DFT results

methylated amorphous SiO2 (a model of SiOCH), with 2.8 Si-CH3 and 1.4 OH per nm², tricarbonyl(trimethylenemethane)ruthenium adsorbed on a full inhibitor layer of acetic acid (bound by AcOH + OH* → C2H3O2* + H2O; 0.7 per nm²), 1.45 nm² cell
functional: r²SCAN+rVV10
remark: not checked against measurements; one patch of a glass that a learned potential made; the slab may have a lower form
E_ads of the molecule (negative = bound): -0.52 eV